Computed values

r2SCAN with HSE06 band edges run on Sc/Si(001) interface finished: electron injection barrier = 0.184 eV, hole injection barrier = 0.935 eV; vs experiment: Sc on Si: Schottky barrier for electrons 0.3 eV (lightly doped n-type, diode saturation current); Sc on Si (amorphous, a-Si:H): Schottky barrier for holes 0.97 eV (film, hydrogenated amorphous Si, p-type, no intentional insulating layer, dark I-V)
r2SCAN+rVV10 with HSE06 band edges run on CaMoO4(001)/Bi2O3(010) finished: Ev(CaMoO4) - Ev(Bi2O3) = -2.43 eV, Ec(CaMoO4) - Ec(Bi2O3) = -0.672 eV
r2SCAN+rVV10 run on Zr3O(0001) deposited on WS2(0001) finished: shortest interfacial contact distance = 2.56 angstrom, interface dipole (ID) = -0.152 eV
r2SCAN+rVV10 run on Cu(100) deposited on ZnSiN2(100), fit 2 (remark: this method failed a lab check: work of separation) finished: work of separation per unit area = 2.19 J/m²
r2SCAN+rVV10 with HSE06 band edges run on I4/mmm BaO2(001) on Pm-3m BaSnO3(100) finished: Ev(BaO2) - Ev(BaSnO3) = 0.694 eV, Ec(BaO2) - Ec(BaSnO3) = 1.97 eV
r2SCAN+rVV10 run on Zr3O(11-23) deposited on GaSb(100) finished: shortest interfacial contact distance = 2.77 angstrom, interface dipole (ID) = -0.264 eV
r2SCAN+rVV10 with HSE06 band edges run on BaB2O4(11-20)/PbS(111) finished: Ev(BaB2O4) - Ev(PbS) = -3.41 eV, Ec(BaB2O4) - Ec(PbS) = 2.87 eV
r2SCAN+rVV10 with HSE06 band edges run on ZnSe(110)/LaCuOSe(100), fit 2 finished: Ev(ZnSe) - Ev(LaCuOSe) = -0.897 eV, Ec(ZnSe) - Ec(LaCuOSe) = -1.18 eV